Compound, Space group, Method, Remark, Result
Ga2Al2P3As, Pm, GGA-PBEsol, -, minimum distance from Ga to its nearest neighbors 2.353 Å; distance from Ga to its farthest first-shell neighbor 2.428 Å
ordered Hg0.5Zn0.5S, "P3m1, #156", GGA-PBE, without LO-TO splitting, highest Γ-point phonon frequency 308 cm-1